DFT results

PBEsol predicts that Al₃Ga₄Ba [P4/mmm, tetragonal] has a phonon-limited resistivity at 300 K of 15.9 μΩ cm. r2SCAN gives AlNi₂Sr [R-3m, rhombohedral] a phonon-limited resistivity at 300 K of 13.6 μΩ cm. PBEsol predicts that AgTiSc [P4/nmm, tetragonal] has a phonon-limited resistivity at 300 K of 42.4 μΩ cm. PBEsol predicts that PdPtGeSi [Pmn2₁, orthorhombic] has a phonon-limited resistivity at 300 K of 21.8 μΩ cm. PBEsol gives Ag₇Ni [Fm-3m, cubic] a phonon-limited resistivity at 300 K of 2.9 μΩ cm. PBEsol gives W3Rh5 [Amm2] a phonon-limited resistivity at 300 K of 26.6 μΩ cm. PBEsol predicts that PdBaAs [P-6m2, hexagonal] (remark: doubtful: two programs disagree under PBEsol) has a phonon-limited resistivity at 300 K of 36.3 μΩ cm. r2SCAN predicts that Mg3Ir2ZnSi2 [P3m1] has a phonon-limited resistivity at 300 K of 9.6 μΩ cm. PBEsol predicts that YMgCa₂ [P4mm, tetragonal] has a phonon-limited resistivity at 300 K of 90.7 μΩ cm. r2SCAN predicts that CuLaGe [P-6m2, hexagonal] has a phonon-limited resistivity at 300 K of 73.9 μΩ cm. PBEsol gives V₂NbCN₂ [Amm2, orthorhombic] a phonon-limited resistivity at 300 K of 32.5 μΩ cm. r2SCAN gives SrPdP [P-6m2] a phonon-limited resistivity at 300 K of 22.0 μΩ cm. PBEsol predicts that Zr2ZnGa3 [R-3m] has a phonon-limited resistivity at 300 K of 32.3 μΩ cm. r2SCAN gives CaNiCuSi [P-6m2] a phonon-limited resistivity at 300 K of 10.5 μΩ cm. PBEsol gives MoZrHf₂Si₂ [Fmm2, orthorhombic] a phonon-limited resistivity at 300 K of 40.4 μΩ cm. r2SCAN gives Cu₃Ag₅ [P4/mmm, tetragonal] a phonon-limited resistivity at 300 K of 2.8 μΩ cm. r2SCAN predicts that AgPdYMg [F-43m, cubic] has a phonon-limited resistivity at 300 K of 23.3 μΩ cm. PBEsol predicts that PtAg [P4/mmm, tetragonal] (3 + 3 superlattice) has a phonon-limited resistivity at 300 K of 13.8 μΩ cm. PBEsol gives Pt₂MoTa [Cmmm, orthorhombic] a phonon-limited resistivity at 300 K of 22.1 μΩ cm. r2SCAN gives Li2CdIn [F-43m] a phonon-limited resistivity at 300 K of 8.2 μΩ cm. PBEsol gives PtMg₂ [I4/mcm, tetragonal] a phonon-limited resistivity at 300 K of 8.3 μΩ cm. r2SCAN gives ZrSc₂Zn₂ [I4/mmm, tetragonal] (remark: doubtful) a phonon-limited resistivity at 300 K of 47.7 μΩ cm. PBEsol predicts that GaInSc₄N₂ [P-6m2, hexagonal] has a phonon-limited resistivity at 300 K of 33.7 μΩ cm. PBEsol gives NbHf₃N₄ [P-6m2, hexagonal] a phonon-limited resistivity at 300 K of 34.0 μΩ cm. r2SCAN predicts that MoTa2W3 [Cmm2] has a phonon-limited resistivity at 300 K of 7.8 μΩ cm. PBEsol predicts that Pt₃Au [Pmmm, orthorhombic] (on the lattice of RhPt3) has a phonon-limited resistivity at 300 K of 8.0 μΩ cm. PBEsol predicts that CuInYMg [F-43m, cubic] has a phonon-limited resistivity at 300 K of 17.8 μΩ cm. PBEsol gives ordered W₀.₅Mo₀.₅Al [Pm, monoclinic] a phonon-limited resistivity at 300 K of 20.8 μΩ cm. r2SCAN gives PdPtY₂ [Fm-3m, cubic] a phonon-limited resistivity at 300 K of 11.8 μΩ cm. PBEsol gives B4N3P [P3m1] a phonon-limited resistivity at 300 K of 32.2 μΩ cm. r2SCAN gives RuNiCu4 [P4/mmm] a phonon-limited resistivity at 300 K of 13.0 μΩ cm. r2SCAN predicts that Mg2Pd3Sn2 [R3m] has a phonon-limited resistivity at 300 K of 12.6 μΩ cm.